DFT results

- NbSi6Ta2 (space group No. 21), neutral missing niobium atom, 36-atom cell: PBE mean outward shift of the defect site's first shell of neighbours -0.086 Å, largest shift of a host atom 0.155 Å